Calculated properties

Task: estimate the HSE06+D3(BJ) result for S₂V (R-3m) (+0.8% biaxial strain in the (0001) plane).
Answer: magnetic moment per atom 0.33 μB/atom

Task: estimate the PBEsol+SOC result for I₆MnNa₂Sn (R3).
Answer: magnetic moment per atom 0.50 μB/atom

Task: estimate the HSE06 result for AgNi₅ (P4/mmm) (on the lattice of Ni5Cu).
Answer: magnetic moment per atom 0.64 μB/atom

Q: What does r2SCAN give for Ca2Co3Pt (R-3m)?
A: The magnetic moment per atom is 0.74 μB/atom.

Q: What does rVV10 give for B₂Fe₂In (Cmmm)?
A: The magnetic moment per atom is 0.00 μB/atom.

Task: estimate the HSE06 result for HfV2MoO6 (R3) (remark: doubtful).
Answer: magnetic moment per atom 0.20 μB/atom

Task: estimate the r2SCAN result for Al₂LiNi (Fm-3m) (on the lattice of LiPtAl2).
Answer: magnetic moment per atom 0.00 μB/atom

Q: What does r2SCAN give for L10 MnRh?
A: The magnetic moment per atom is 2.09 μB/atom.